First-principles data

Q: What does r2SCAN give for an O atom (bonded to 1 In, 1 Ga and 2 Zn; 2.24 Å from the defect) at an O vacancy (charge 0; the missing O was bonded to 2 Ga and 1 Zn; nearest metals Ga at 1.7 Å, Ga at 1.8 Å, Zn at 1.9 Å, Zn at 2.9 Å and Zn at 3.6 Å) in a-InGaZnO4 at a low density of 5.24 g/cm³ (remark: not checked against measurements; a learned potential made the glass; with the core hole its sign may differ)?
A: The O 1s BE shift (initial state only) vs. mean O BE of the defect-free film is 0.29 eV and the initial-state O 1s core-level shift (CLS) from the same atom's binding energy in the pristine structure is 0.17 eV.